[HSE] wurtzite AlN (P63mc), Tc_Al, charge -2, spin 2, about Cs symmetry, nucleus: Al with 4 N at 1.87 to 1.90 Å, 5.09 Å from the atom with the most spin, mean of 2 alike (remark: the isotropic part lacks core polarization): isotropic ²⁷Al hyperfine coupling a = 3.95 MHz, axial ²⁷Al hyperfine coupling b (A∥ = a + 2b) = 0.34 MHz